Simulation summary

* InGaZnO4 in a low-density amorphous state at 5.24 g/cm³, O atom (bonded to 1 In and 2 Ga; 3.07 Å from the defect) at an O vacancy (charge 0; the missing O was bonded to 1 In, 1 Ga and 1 Zn; nearest metals Ga at 1.4 Å, Zn at 1.8 Å, In at 2.2 Å, Zn at 3.0 Å and In at 3.5 Å): DFT-r2SCAN (remark: such values missed their lab check; a learned potential made the glass) C_Q(¹⁷O) 5.33 MHz, electric field gradient asymmetry parameter 0.33